Calculated properties

compound & space group & system & method & density of states N(E) averaged over approximately EF ± 0.4 eV [states/eV per atom] \\
\hline
AuAg2GeSe4 & I-4 & Cd substitutional on Ag (site 2 of 2), 1 of 8 replaced & OFR2 & 0.470 \\
HfTa2Nb3C6 & P3m1 & Ge substituting for C (site 5 of 6), 1 in 24 & r²SCAN & 0.299 \\